DFT results

We ran HISS on a regular Si-Si bond with added O near the interface of SiO<sub>2</sub> on Si<sub>0.75</sub>Ge<sub>0.25</sub>(001) strained to Si (located in Si<sub>0.75</sub>Ge<sub>0.25</sub>, interface 1 at a distance of 1.6 Å) (remark: one site in one model; not checked against measurements) and found that its energy gain on capture of a free O atom (positive if bound) without change of the charge state 0 is 7.16 eV, its energy cost of removing the bound O as a free atom with the Fermi energy at the valence band edge E<sub>v</sub> of Si<sub>0.75</sub>Ge<sub>0.25</sub> is 7.16 eV, its O binding energy relative to the gas-phase atom (positive when bound, E<sub>F</sub> midway between the VBM and CBM of Si<sub>0.75</sub>Ge<sub>0.25</sub>) is 7.16 eV and its E<sub>b</sub> vs. free O atom (E<sub>F</sub> = E<sub>c</sub> of Si<sub>0.75</sub>Ge<sub>0.25</sub>, > 0 if bound) is 7.16 eV. When Ge(GeH<sub>3</sub>)(SiH<sub>3</sub>)<sub>2</sub>-H + HF (Ge-H cleavage in water, SiGe cluster model) (with 3 extra water molecules treated explicitly, 1 mol L⁻¹ etchant, direct pathway involving no adduct) is calculated with B3LYP-D4/C-PCM (remark: this method missed its lab check; ωB97M-V's barriers for Ge and SiGe are far above those from measured etch rates), the Gibbs free energy at 25 °C of the upper point relative to the lower point (points taken from the ωB97M-V barrier) is 147.0 kJ/mol.